DFT results

Within ωB97M-V/SMD//B3LYP-D4 with no outer waters, [SbOF4(OH)]²⁻ dissolved in water (octahedral, spin multiplicity 1) is found to have an IAO net charge q(Sb) of 2.47 e, an average intrinsic atomic orbital (IAO) charge per F ligand of -0.67 e, a sum of IAO atomic charges over the OH ligand of -0.55 e, a net charge on the oxo O atom from IAO population analysis of -1.22 e and a max q_IAO(H) of 0.397 e.